Calculations on LaMoN3 [Pna21] with r2SCAN yield a volume of 13.1 Å³ per atom.

With r2SCAN+U, we obtain for Li₄Ni₃W₂O₁₁ [P1, triclinic] (remark: the magnetic order is undecided) a magnetic moment of 0.10 μB per atom.

With r2SCAN, we obtain for MnPtBe₂ [F4̄3m, cubic] a volume of 11.8 Å³ per atom.

With r2SCAN, we obtain for Li₃MoBr₆ [P6̄2m, hexagonal] a volume of 24.3 Å³ per atom.

With r2SCAN, we obtain for RbCa₂Ta₃O₁₀ [Amm2, orthorhombic] a formation energy of -3.14 eV per atom.

With r2SCAN, we obtain for Rb₂AuIn [Cmcm, orthorhombic] a density of 4.82 g/cm³, a cohesive energy of 2.04 eV/atom and a states at Fermi level of 0.706 per eV per atom.

Calculations on NiPtAl₃ [P3m1, trigonal] with r2SCAN yield a volume of 14.8 Å³ per atom.

Calculations on La₂SiN₃H [Immm, orthorhombic] with r2SCAN yield a volume of 12.6 Å³ per atom.

Calculations on CaSc2ZnN [P4/mmm] with r2SCAN yield a volume of 18.7 Å³ per atom.

Calculations on AuCrS2 [R-3m] with r2SCAN+rVV10 yield a largest atomic moment of 2.72 μB, a magnetisation of 0.00 T and a lead of parallel spins over the best other order of -6 meV per magnetic atom.

Calculations on CsTlMgSe₂ [I4̄m2, tetragonal] with HSEsol yield a formation energy of -0.76 eV per atom.

Calculations on Sr₂ThO₄ [Pbam, orthorhombic] (compare: mixture) with RPBE against the same mixture yield an energy in RPBE above the mixture of its competing phases of -8 meV per atom.